Simulation summary

[B2GP-PLYP-D3(BJ)//ωB97X-D3(BJ)] the gas-phase dissociation IO → O + I (remark: not checked against measurements): bond cleavage energy at 0 K = 2.03 eV
[B2GP-PLYP-D3(BJ)//ωB97X-D3(BJ)] gas-phase dissociation 1-C4H8 → C2H5 + C2H3, parent molecule: 1-butene (remark: not checked against measurements): bond cleavage energy at 0 K = 4.17 eV
[PBE0-D3(BJ)//ωB97X-D3(BJ)] gas-phase dissociation CH2OMe → CH3OCH + H, parent molecule: methoxymethyl radical (remark: not checked against measurements): bond cleavage energy at 0 K = 3.60 eV
[ωB97M-V//ωB97X-D3(BJ)] cleavage of the POCl–Cl bond in gas-phase POCl₂ (remark: not checked against measurements): bond cleavage energy at 0 K = 1.56 eV
[CCSD(T)//ωB97X-D3(BJ)] gas-phase dissociation CH3C≡CH → C2H + CH3, parent molecule: propyne (remark: not checked against measurements): bond cleavage energy at 0 K = 5.38 eV
[ωB97M-V//ωB97X-D3(BJ)] gas-phase dissociation GaCl2(dmp) → GaCl(dmp) + Cl, dmp: 3-dimethylaminopropyl (remark: not checked against measurements): bond cleavage energy at 0 K = 4.69 eV
[ωB97M-V//ωB97X-D3(BJ)] gas-phase dissociation AlMe2(iBu) → AlMe(iBu) + CH3 (remark: not checked against measurements): bond cleavage energy at 0 K = 3.64 eV
[B2GP-PLYP-D3(BJ)//ωB97X-D3(BJ)] cleavage of the SeF₂–O bond in gas-phase SeOF₂ (remark: not checked against measurements): bond cleavage energy at 0 K = 4.48 eV
[r2SCAN-D4//ωB97X-D3(BJ)] cleavage of the SiBr–Cl bond in gas-phase SiClBr (remark: not checked against measurements): bond cleavage energy at 0 K = 4.38 eV
[B2GP-PLYP-D3(BJ)//ωB97X-D3(BJ)] the gas-phase dissociation BBr3(PMe3) → BBr3 + PMe3 (remark: not checked against measurements): bond cleavage energy at 0 K = 1.62 eV
[r2SCAN-D4//ωB97X-D3(BJ)] cleavage of the MoHCl–H bond in gas-phase MoH₂Cl (remark: not checked against measurements): bond cleavage energy at 0 K = 2.48 eV
[PBE0-D3(BJ)//ωB97X-D3(BJ)] the gas-phase dissociation TiMeF2 → TiMeF + F (remark: not checked against measurements): bond cleavage energy at 0 K = 6.31 eV